Crystal & Symmetry & Method & Result \\
\hline
Ag$_3$F$_{12}$Zn$_4$ & #204 & r2SCAN & Ag 4d partial density of states at the Fermi level per eV per Ag atom 3.39; Zn 3d partial density of states at the Fermi level per eV per Zn atom 0.032; F 2p partial density of states at the Fermi level per eV per F atom 0.34 \\
As$_2$CaNi$_2$O$_8$ & #148 & r2SCAN+U & hull distance 61 meV per atom; density 4.83 g/cm3 \\
F$_4$O$_2$Zn$_2$ & #12 & HSE06 & calculated band gap 4.56 eV \\
NPtV$_2$ & #194 & r2SCAN & 450 nm reflectance 56 %; 550 nm reflectance 69 %; 633 nm reflectance 65 %; 650 nm reflectance 62 % \\
Y2Sc4Te9 & P-3c1 & r2SCAN+rVV10 & ΔE$_f$ -1.47 eV atom⁻¹ \\
Se & #154 & r2SCAN+rVV10 & d$_{NN}$(Se–Se) 2.35 angstrom \\
Si$_2$Te$_2$Y$_5$ & #64 & r2SCAN+rVV10 & elastic constant C$_{11}$ 133 GPa; elastic constant C$_{12}$ 36.4 GPa; elastic constant C$_{13}$ 38.5 GPa; elastic constant C$_{22}$ 128 GPa; elastic constant C$_{23}$ 20.7 GPa; elastic constant C$_{33}$ 127 GPa \\
AsCs$_2$Cu & #63 & r2SCAN+rVV10 & energy offset between the first and second valence bands 0.58 eV \\
Al$_6$RhZn$_2$ & #189 & r2SCAN & interband imaginary permittivity ε″ at 3 eV 21; interband imaginary permittivity ε″ at 5 eV 5.3 \\
Ba$_2$Li$_2$PSb & #187 & r2SCAN+rVV10 & volume 28.5 A^3/atom \\
Ge$_2$Mg$_2$NiRu & #72 & r2SCAN & interband imaginary permittivity ε″ at 0.5 eV 54; interband imaginary permittivity ε″ at 0.75 eV 35; interband imaginary permittivity ε″ at 1 eV 22; interband imaginary permittivity ε″ at 1.25 eV 19; interband imaginary permittivity ε″ at 1.5 eV 23; interband imaginary permittivity ε″ at 2 eV 15 \\
F$_{13}$Na$_5$Nb$_2$ & #12 & r2SCAN & density of states effective mass for electrons 20 m0; effective density of states in the conduction band at 300 K 2.3e+21 cm^-3; energy of the next same-spin conduction band above the lowest conduction band 0.00 eV; valence band DOS mass 27 m0; N$_V$ (300 K) 3.5e+21 cm^-3; splitting between the top valence band and the next same-spin band 0.00 eV \\
CrMg$_2$O$_{11}$V$_3$ & #2 & r2SCAN+U & mean Bader atomic volume of magnesium 5.0 Å3; mean Bader atomic volume of chromium 7.7 Å3; mean Bader atomic volume of vanadium 7.1 Å3; mean Bader atomic volume of oxygen 15.1 Å3 \\
CaAg3Rh4O12 & Im-3 & r2SCAN & L* (CIELAB colour) 65; a* coordinate in CIELAB color space 5; yellowness (b*) 0.00; chroma in the CIE L*a*b* colour space 5 \\
CaSc3Ga4 & P4/mmm & r2SCAN & mean Bader atomic volume of calcium 13.2 Å3; mean Bader atomic volume of scandium 12.7 Å3; mean Bader atomic volume of gallium 26.7 Å3 \\
L10 TiGa & P4/mmm & r2SCAN & 450 nm reflectance 46 %; 550 nm reflectance 47 %; 633 nm reflectance 49 %; 650 nm reflectance 49 % \\
As$_3$Ca$_2$GePd$_4$ & #115 & r2SCAN & occupation n_4s per As atom 1.7; normalized first moment of the occupied As 4s projected density of states about E$_F$ -11.48 eV; occupation n_4p per As atom 3.9; normalized first moment of the occupied As 4p projected density of states about E$_F$ -3.71 eV \\
IrRhYZr & #99 & r2SCAN & electric field gradient (EFG) V$_{zz}$ at rhodium nuclei -1.25 ×10²¹ V/m²; EFG asymmetry (Rh) 0.00 \\
Ag$_4$SbTe$_2$ & #5 & r2SCAN+rVV10 & shortest Ag–Te bond length 2.76 angstrom; shortest Ag–Sb bond length 2.79 angstrom; d$_{NN}$(Ag–Ag) 2.82 angstrom \\
CaSc5 & Cm & r2SCAN & volume 27.0 A^3/atom \\
Ta3SeBr7 & P3m1 & HSE06 & calculated band gap 1.52 eV \\
AgF$_2$O$_2$V & #11 & r2SCAN shifted to the HSE06 gap & refractive index n at 25° from [100] (λ = 589 nm) 2.12; refractive index at 589 nm at 42° to the c axis 2.37; index of refraction along b at a wavelength of 589 nm 2.45 \\
CrO$_5$P & #9 & r2SCAN+U & volume 13.3 A^3/atom \\
Pd5Ga3 & Pbam & r2SCAN & real part of the dielectric function at 633 nm -6.7; absorptive part ε$_2$ of the complex permittivity for 633 nm light 19 \\